Computed values

clean (10-10) surface of AlN, I atom (bonded to Si) of intact adsorbed SiH2I2, coverage = 1.08/nm2; r²SCAN+rVV10 (remark: at best metastable, as a reacted form is lower); I–Si bond length 2.49 Å; z coordinate relative to the highest non-hydrogen atom of the slab without adsorbate 3.1 Å